Computed values

When quadruple perovskite CaCu3Mn4O12 (space group Im-3) (at 600 K) is calculated with r²SCAN+U, the phonon frequency at which cumulative κ_lat reaches 50% of the total is 83 cm-1 and the phonon frequency at which cumulative κ_lat reaches 90% of the total is 258 cm-1. When TlZr2(PO4)3 (space group R-3c, No. 167) (at 300 K) is calculated with r²SCAN, the phonon frequency at which cumulative κ_lat reaches 50% of the total is 118 cm-1. When CaSn5Te6 (space group C2/m, No. 12) (at 300 K) is calculated with r²SCAN+rVV10, the phonon frequency at which cumulative κ_lat reaches 50% of the total is 45 cm-1 and the phonon frequency at which cumulative κ_lat reaches 90% of the total is 91 cm-1. When La3Au3Sb4 (space group I-43d, No. 220) (at 300 K) is calculated with r²SCAN+rVV10, the phonon frequency at which cumulative κ_lat reaches 50% of the total is 27 cm-1 and the phonon frequency at which cumulative κ_lat reaches 90% of the total is 56 cm-1. We ran r²SCAN on Ba3P4O13 (barium tetrapolyphosphate) (space group P-1, No. 2) (at 300 K) and found that its phonon frequency at which cumulative κ_lat reaches 90% of the total is 372 cm-1. We ran r²SCAN on La2(CN2)3 (space group C2/m, No. 12) (at 300 K) and found that its phonon frequency at which cumulative κ_lat reaches 50% of the total is 61 cm-1 and its phonon frequency at which cumulative κ_lat reaches 90% of the total is 144 cm-1. When RbPbPS4 (space group P212121) (at 300 K) is calculated with r²SCAN+rVV10, the phonon frequency at which cumulative κ_lat reaches 50% of the total is 23 cm-1 and the phonon frequency at which cumulative κ_lat reaches 90% of the total is 150 cm-1. We ran r²SCAN on HgPdP2O7 (space group C2/c, No. 15) (at 300 K) and found that its phonon frequency at which cumulative κ_lat reaches 90% of the total is 277 cm-1. When Rh2(SO4)3 (space group R-3) (at 600 K) is calculated with r²SCAN, the phonon frequency at which cumulative κ_lat reaches 90% of the total is 201 cm-1. We ran r²SCAN on gadolinium gallium garnet (GGG) (at 300 K) and found that its phonon frequency at which cumulative κ_lat reaches 50% of the total is 45 cm-1 and its phonon frequency at which cumulative κ_lat reaches 90% of the total is 81 cm-1. When skutterudite cobalt triantimonide (at 600 K) is calculated with r²SCAN, the phonon frequency at which cumulative κ_lat reaches 50% of the total is 45 cm-1 and the phonon frequency at which cumulative κ_lat reaches 90% of the total is 96 cm-1. We ran r²SCAN on Sr3Y2Ge3O12 (space group Ia-3d) (at 300 K) and found that its phonon frequency at which cumulative κ_lat reaches 50% of the total is 44 cm-1 and its phonon frequency at which cumulative κ_lat reaches 90% of the total is 144 cm-1. We ran r²SCAN on SrTc2O8 (space group R-3) (at 300 K) and found that its phonon frequency at which cumulative κ_lat reaches 50% of the total is 42 cm-1 and its phonon frequency at which cumulative κ_lat reaches 90% of the total is 326 cm-1. We ran r²SCAN on CaTa2O6 (calcium metatantalate) (space group P42/mnm, No. 136) (at 300 K) and found that its phonon frequency at which cumulative κ_lat reaches 50% of the total is 74 cm-1 and its phonon frequency at which cumulative κ_lat reaches 90% of the total is 274 cm-1. When skutterudite CeFe4P12 (at 300 K) is calculated with r²SCAN, the phonon frequency at which cumulative κ_lat reaches 50% of the total is 145 cm-1 and the phonon frequency at which cumulative κ_lat reaches 90% of the total is 264 cm-1. When In2(CN2)3 (space group R-3c, No. 167) (at 300 K) is calculated with r²SCAN, the phonon frequency at which cumulative κ_lat reaches 50% of the total is 51 cm-1 and the phonon frequency at which cumulative κ_lat reaches 90% of the total is 160 cm-1. We ran r²SCAN on Na2BO2(OH) (space group Pnma, No. 62) (at 300 K) and found that its phonon frequency at which cumulative κ_lat reaches 90% of the total is 230 cm-1. When A-site-ordered perovskite LaCu3Fe4O12 (at 600 K) is calculated with r²SCAN+U, the phonon frequency at which cumulative κ_lat reaches 50% of the total is 66 cm-1 and the phonon frequency at which cumulative κ_lat reaches 90% of the total is 201 cm-1. We ran r²SCAN+rVV10 on Sr3PBr3 (space group I4132, No. 214) (at 300 K) and found that its phonon frequency at which cumulative κ_lat reaches 50% of the total is 25 cm-1 and its phonon frequency at which cumulative κ_lat reaches 90% of the total is 83 cm-1. When LiBaBO3 (space group P21/c) (at 300 K) is calculated with r²SCAN, the phonon frequency at which cumulative κ_lat reaches 90% of the total is 138 cm-1. We ran r²SCAN on Zn4P6N12Se (space group I-43m) (at 600 K) and found that its phonon frequency at which cumulative κ_lat reaches 50% of the total is 60 cm-1 and its phonon frequency at which cumulative κ_lat reaches 90% of the total is 254 cm-1. We ran r²SCAN+U on Ti(SO3)2 (titanium(IV) sulfite) (space group P21/c, No. 14) (at 300 K) and found that its phonon frequency at which cumulative κ_lat reaches 50% of the total is 84 cm-1 and its phonon frequency at which cumulative κ_lat reaches 90% of the total is 347 cm-1. When SbB3O6 (space group C2, No. 5) (at 600 K) is calculated with r²SCAN, the phonon frequency at which cumulative κ_lat reaches 50% of the total is 73 cm-1. When BaMo2O5(SeO3)2 (space group Cmc21, No. 36) (at 300 K) is calculated with r²SCAN, the phonon frequency at which cumulative κ_lat reaches 50% of the total is 40 cm-1 and the phonon frequency at which cumulative κ_lat reaches 90% of the total is 280 cm-1.